First-principles data

harmonic transition-state theory on rev-vdW-DF2 run on the reaction SiHBr* → SiH* + Br* on Si-terminated ZrSi2(021) (axes c < a < b) (remark: this method missed its lab check on barriers) finished: log10(kf/s⁻¹) at 200 °C = 10.3, log10(kf/s⁻¹) at 300 °C = 10.6, log10(kf/s⁻¹) at 400 °C = 10.9, log10 kb (s⁻¹ per site, unit coverages) at 300 °C = 3.1
RPBE//r2SCAN+rVV10 run on a-HfO2 with 6.7 F/nm², reaction Hf(PMe3)2* + 4 F* → Hf vacancy + HfF4(PMe3)2(g) at a top Hf atom (originally bonded to 5 F and 1 O), surface unit cell of 1.19 nm² (remark: not checked against measurements; a state may be metastable; crowded by its periodic images; one patch of a glass that a learned potential made; the surface is metastable, as it has a lower form) finished: energy required for desorption of the etch product = 0.90 eV
HSE run on ZnGaInO4 (#10), Li–vacancy defect pair (Li_Zn–V_O), ordered cation arrangement, most stable geometry at each charge q (remark: not checked against measurements) finished: hydrostatic strain-induced shift in formation energy for charge state q = +1 at ΔV/V = -1.5%, with EF at the valence band maximum = -22 meV, hydrostatic strain-induced shift in formation energy for charge state q = +1 at ΔV/V = +1.5%, with EF at the valence band maximum = -2 meV, formation energy at -2% (001) biaxial strain relative to the unstrained crystal, charge state +1, Fermi level at the valence band maximum = -16 meV, formation energy at +2% (001) biaxial strain relative to the unstrained crystal, charge state +1, Fermi level at the valence band maximum = -49 meV, ΔE^f (q = +1, EF = Ev, σ ∥ [100], ε = -1%) = 12 meV, ΔE^f (q = +1, EF = Ev, σ ∥ [100], ε = +1%) = -18 meV
r²SCAN run on diamond cubic Si (#227), substitutional B (B_Si), charge state -1 finished: distance between B and its 4 nearest Si neighbours = 2.08 Å, stretching force constant between boron and each of its 4 nearest silicon atoms = 6.3 eV/Å²
PBEsol on r2SCAN+rVV10 geometries run on tetragonal PbTiO3:F (F_O at a head-to-tail 90° DW, wall plane (101)), charge: +1, defect position (nonpolar parent cell): (0, 0.5, 0.5), domain-wall area per defect: 89 Å² (remark: not checked against measurements; a lower bound) finished: barrier to domain-wall motion in the defect-free reference, same wall area = 0.047 eV
GGA-PBEsol run on hcp Ti, diffusion of Ti-site Al via Ti vacancies, path: the lowest for long-range travel within one plane (remark: a rival form or path lies close; this method missed its lab check) finished: migration volume (positive if pressure raises the barrier) = 1.1 Å³, strain derivative of the migration barrier for biaxial strain in the (001) plane (tensile positive) = -44 meV/%, lowest (signed) strain coefficient of the migration energy among orientations, under uniaxial tension along [100] = -63 meV/%, maximum strain derivative of the migration barrier over orientations, uniaxial stress along [100] (tensile strain positive) = 88 meV/%
r2SCAN-D4//ωB97X-D3(BJ) run on gas-phase electron-impact dissociative ionization GaHCl + e⁻ → H⁺ + GaCl + 2e⁻ (remark: not checked against measurements) finished: thermochemical onset at 0 K = 14.73 eV
PBE0-D3(BJ)//ωB97X-D3(BJ) run on the gas-phase ligand exchange NbBr5 + SiH2Cl2 → NbBr4Cl + SiH2BrCl (remark: not checked against measurements) finished: enthalpy barrier at 298 K with respect to the free reactants on the singlet potential energy surface = 62.1 kJ mol⁻¹